Computed values

With rev-vdW-DF2, we obtain for CH2* → CH* + H* on Rh(211) a C-H bond length in the transition state (breaking bond) of 1.49 Å, a magnitude of the TS imaginary frequency with the slab atoms held fixed of 701 cm-1, a q_ads(TS), net Bader charge of -0.29 e and a ΔE_ZPE‡ for the forward reaction of -0.12 eV. With rev-vdW-DF2, we obtain for the reaction CH2CHCHCH2* + O* → CH2CHCCH2* + OH* on Ru(10-15) a C-H bond length in the transition state (breaking bond) of 1.42 Å, a length of the forming H-O bond in the transition state of 1.21 Å, a magnitude of the TS imaginary frequency with the slab atoms held fixed of 1348 cm-1, a q_ads(TS), net Bader charge of -1.25 e and a ΔE_ZPE‡ for the forward reaction of -0.21 eV. With rev-vdW-DF2, we obtain for the reaction C2H6* → C2H5* + H* on Mo(321) a C-H bond length in the transition state (breaking bond) of 1.38 Å, a magnitude of the TS imaginary frequency with the slab atoms held fixed of 765 cm-1, a q_ads(TS), net Bader charge of -0.27 e and a ΔE_ZPE‡ for the forward reaction of -0.15 eV. Calculations on the reaction CH2* → CH* + H* on Ir(211) with rev-vdW-DF2 yield a C-H bond length in the transition state (breaking bond) of 1.22 Å, a magnitude of the TS imaginary frequency with the slab atoms held fixed of 172 cm-1, a q_ads(TS), net Bader charge of -0.27 e and a ΔE_ZPE‡ for the forward reaction of -0.09 eV.